DFT results

## mono-H-terminated Si(100)-(2×1) (one H bonded to each dimer atom), etch step (*Ge)(*Si)(*SiH)SiH + H2O2(g) → (*Ge)(*SiH)SiH(OH) + *Si(OH) (H2O2 breaking the Si-Si back bond; Ge in place of one of the site's Si neighbours), lateral cell area of 1.18 nm²
rev-vdW-DF2//r2SCAN+rVV10 results
remark: not checked against measurements
adsorption energy before reaction (negative if bound): -0.27 eV
reaction energy ΔEr from the isolated reactants to the product: -3.90 eV

## OH-terminated α-cristobalite SiO2(101) with 4.9 OH nm⁻² as single silanols, reaction O-H* + TiF4 → O-TiF3* + HF (first ligand exchange), periodic cell with a 1.63 nm² cross section
RPBE//r2SCAN+rVV10 results
remark: not checked against measurements
reactant adsorption energy (negative if bound): -0.02 eV
net energy change from isolated reactants to isolated products: 0.46 eV
ΔE_rxn (separated reactants → separated products, best site found): 0.44 eV
pre-desorption reaction energy E_rxn (vs. separated reactants): 0.27 eV
desorption energy of the gas-phase product: 0.19 eV